Simulation summary

half-Heusler SnNiTi, +2.25% biaxial strain in the (001) plane
functional: DFT-LDA
energy difference ΔE with respect to the unstrained lattice: 13.29 meV per atom
average in-plane stress (σxx + σyy)/2 (tensile > 0): 6.083 GPa

Ti₂PbSrO₆ [I4mm], -0.75% uniaxial strain along [100]
functional: PET-MAD-S 1.6+D3(BJ) (machine-learned potential)
energy difference ΔE with respect to the unstrained lattice: 0.514 meV per atom
uniaxial normal stress (compression negative): -1.859 GPa

Tl [P6₃/mmc], +1% biaxial strain in the (0001) plane
functional: DFT (PBEsol)
remark: doubtful
energy difference ΔE with respect to the unstrained lattice: 0.971 meV per atom

51R-SiC, +1% biaxial strain in the (0001) plane
functional: DFT (PBEsol)
energy difference ΔE with respect to the unstrained lattice: 3.580 meV per atom
average in-plane stress (σxx + σyy)/2 (tensile > 0): 5.734 GPa

Mg4Se3S [Pm-3m], +1.2% shear strain between [001] and [110]
functional: DFT (PBEsol)
energy difference ΔE with respect to the unstrained lattice: 0.400 meV per atom
shear stress: 0.533 GPa

SnGe₃Si₈ [P3m1], +2.4% biaxial strain in the (0001) plane, other dimensions held
functional: GFN1-xTB (tight binding)
energy difference ΔE with respect to the unstrained lattice: 14.04 meV per atom
average in-plane stress (σxx + σyy)/2 (tensile > 0): 3.698 GPa

wurtzite BN, -3% uniaxial strain along [11-20]
functional: non-SCC DFTB (tight binding)
energy difference ΔE with respect to the unstrained lattice: 13.43 meV per atom
uniaxial normal stress (compression negative): -23.53 GPa

SbInSe₂Te, atomically thin sheet, +2% biaxial strain in its plane
functional: revPBE+D3(BJ)
energy difference ΔE with respect to the unstrained lattice: 5.890 meV per atom
mean normal membrane stress (tension positive): 1.612 N/m

MgZn2Te3 [Cm], +3% uniaxial strain along [100]
functional: DFT (PBEsol)
energy difference ΔE with respect to the unstrained lattice: 4.072 meV per atom
uniaxial normal stress (compression negative): 1.476 GPa

Ti₂ZrHfO₈ [P4̄m2], -2.4% biaxial strain in the (110) plane
functional: DFT (PBEsol)
energy difference ΔE with respect to the unstrained lattice: 9.395 meV per atom
average in-plane stress (σxx + σyy)/2 (tensile > 0): -4.795 GPa

TaNb2C3 [P-6m2], +2.4% biaxial strain in the (0001) plane, other dimensions held
functional: PET-MAD-S 1.6 (machine-learned potential)
energy difference ΔE with respect to the unstrained lattice: 26.54 meV per atom
average in-plane stress (σxx + σyy)/2 (tensile > 0): 12.45 GPa

Al₃GaO₆ [R3], +6.75% shear strain between [1-100] and [11-20]
functional: DFT (PBE)
energy difference ΔE with respect to the unstrained lattice: 17.32 meV per atom
shear stress: 9.025 GPa

MnCrPGe [Cm], -3% uniaxial strain along [100], other dimensions held
functional: MACE-MPA-0 (machine-learned potential)
remark: doubtful: it relaxed to a cell whose proportions differ from the given one's by over 8%
energy difference ΔE with respect to the unstrained lattice: 4.130 meV per atom
uniaxial normal stress (compression negative): -3.583 GPa

Cd2SeTe [R3m], +2% biaxial strain in the (0001) plane
functional: SevenNet-l3i5 (machine-learned potential)
energy difference ΔE with respect to the unstrained lattice: 5.528 meV per atom
average in-plane stress (σxx + σyy)/2 (tensile > 0): 1.316 GPa

Cd3ZnSe2Te2 [P3m1], -1.5% uniaxial strain along [0001]
functional: Stillinger-Weber (force field)
energy difference ΔE with respect to the unstrained lattice: 1.315 meV per atom
uniaxial normal stress (compression negative): -0.921 GPa

Cd₃SSeTe [P3m1], +3% biaxial strain in the (0001) plane, other dimensions held
functional: DFT (PBEsol)
energy difference ΔE with respect to the unstrained lattice: 15.88 meV per atom
average in-plane stress (σxx + σyy)/2 (tensile > 0): 2.970 GPa

AlGa₃N₄ [P4̄3m], +2% biaxial strain in the (001) plane
functional: r²SCAN+D3(BJ)
energy difference ΔE with respect to the unstrained lattice: 6.874 meV per atom
average in-plane stress (σxx + σyy)/2 (tensile > 0): 5.064 GPa

Rh2O3(II)-type In₂O₃, -1.5% biaxial strain in the (100) plane
functional: DFT (PBE)
energy difference ΔE with respect to the unstrained lattice: 4.459 meV per atom
average in-plane stress (σxx + σyy)/2 (tensile > 0): -3.524 GPa

Ga₃P₂As [P4̄m2], +2.25% uniaxial strain along [100], other dimensions held
functional: PET-OMAD-S (machine-learned potential)
energy difference ΔE with respect to the unstrained lattice: 4.442 meV per atom
uniaxial normal stress (compression negative): 2.953 GPa

In₃Ga₂ScN₆ [C2/m], +3% uniaxial strain along [001]
functional: MACE-MPA-0 (machine-learned potential)
energy difference ΔE with respect to the unstrained lattice: 7.946 meV per atom
uniaxial normal stress (compression negative): 7.052 GPa

MgNaP [P6₃mc], +2.25% biaxial strain in the (0001) plane
functional: PET-MAD-S 1.6 (machine-learned potential)
energy difference ΔE with respect to the unstrained lattice: 9.441 meV per atom
average in-plane stress (σxx + σyy)/2 (tensile > 0): 2.581 GPa

Ir₄CuFeSe₈ [F4̄3m], +1% uniaxial strain along [001], other dimensions held
functional: PET-OMat-S (machine-learned potential)
remark: not the ground state
energy difference ΔE with respect to the unstrained lattice: 0.721 meV per atom
uniaxial normal stress (compression negative): 1.151 GPa

IrTi₃Si₄ [Pm], -3% uniaxial strain along [001], other dimensions held
functional: PET-OMat-S (machine-learned potential)
energy difference ΔE with respect to the unstrained lattice: 8.309 meV per atom
uniaxial normal stress (compression negative): -6.379 GPa

ZrHfO₄ [Pc], -4.5% biaxial strain in the (001) plane
functional: PET-MAD-S 1.6 (machine-learned potential)
energy difference ΔE with respect to the unstrained lattice: 72.43 meV per atom
average in-plane stress (σxx + σyy)/2 (tensile > 0): -24.24 GPa